monoclinic wolframite-type copper tungstate(001) surface, 7.5 Å thick / DFT-PBEsol (remark: not the ground state) / net magnetic moment: 0.15 μB/atom
Pt3Ge2 (Cmcm), Sn substituting for Ge (7-fold site), 1 in 12 / DFT (r2SCAN) / substitution energy: 0.16 eV
H₃LiNi (R-3m) / DFT (r2SCAN) / density of states within about 0.4 eV of the Fermi level: 0.139 states/eV per atom
Se₄TiZr (P2/m) / r2SCAN+D3(BJ) / lattice constant a: 6.082 Å / lattice constant b: 3.670 Å / lattice constant c: 6.362 Å / density: 5.320 g/cm³ / mean distance to the nearest neighbour: 2.590 Å / mean distance from Se to its 3 nearest neighbours: 2.622 Å
Ba₂BrInO₃ (P4/nmm) / PET-OMat-S+D3(BJ) (machine-learned potential) / volume: 20.3 Å³/atom
Cd₄MgSe₂Te₃ (Cm) / hybrid DFT (HSE06) / computed band gap: 1.60 eV
Cu₅La (F-43m), neutral H in an interstitial position (Hᵢ), 24-atom host supercell, La-rich regime / DFT-PBEsol / formation energy: -0.16 eV
ZrSi₂ (zirconium disilicide) (P2₁/m) / HISS / computed band gap: 0.00 eV; vs observed: ZrSi2 (Cmcm): band gap = 0 eV (metallic, no gap)
Cs2UI6 (Fm-3m) / PBEsol+U / net magnetic moment: 0.22 μB/atom
Ga₄IrPtSr₂ (Pm) / v2-sregTM / density of states within about 0.4 eV of the Fermi level: 0.470 states/eV per atom
Lu2ScCuO6 (P-1) / hybrid DFT (HSE06) / formation energy: -2.90 eV/atom
SSb₂Te₂ (Cm), neutral missing S atom (VS) (6-fold site), 30-atom supercell, elemental reference states / mBEEF (remark: doubtful: it includes the strain energy of another functional's geometry) / formation energy: 1.40 eV
AlCo₃Pt₂(101) surface (P4/mmm), 10.4 Å thick / DFT (r2SCAN) / mean distance to the nearest neighbour: 2.479 Å / distance between the film's outermost nuclei: 9.217 Å / shortest distance between two atoms: 2.233 Å
Ge₈SSe₅Te₂ (Pm), Sb replacing Ge (SbGe) (site 6 of 8), substitution level 1/16 / hybrid DFT (HSE06) / computed widest gap near the Fermi level: 0.602 eV / computed gap between filled and empty levels: 0.000 eV
Ba₃BiO (Pm-3m) / DFT (r2SCAN) / lattice constant a: 5.447 Å
Ir₃Rh(0001) surface (P6₃/mmc), 6.6 Å thick / HSEsol (remark: doubtful: it includes the strain energy of another functional's geometry) / surface energy: 2.99 J/m2